crystal & system & functional & remark & calculated average energy of the second-lowest majority-spin Mo d gap state above the VB edge [eV] & calculated bottom of the second-lowest majority-spin Mo d level in the gap (above the valence band edge) [eV] & calculated top of the second-lowest majority-spin Mo d level in the gap (above the valence band edge) [eV] & percentage occupation of the second-lowest majority-spin Mo d-derived level in the band gap [%] & share on Mo of the second-lowest majority-spin Mo d level in the gap [%] \\
\hline
Mo-doped MgZnO$_{2}$ (Pmc2₁), 6.25% Mo_Zn, 1.3×10²¹ cm⁻³ & ordered alloy, periodic array of neutral dopants, at the undoped r2SCAN lattice, site symmetry 1, no spin-orbit coupling & HSE06 on r²SCAN geometries & not checked against measurements; another form is close in energy, and other methods may prefer it & 3.27 & 3.18 & 3.40 & 100 & 66 \\